| compound | space group | functional | magnetic moment [μB/atom] |
|---|---|---|---|
| elpasolite Cs2KInF6 | Fm-3m | r2SCAN | 0.00 |
| Cs2Si2S5 | I-42m | HSEsol | 0.00 |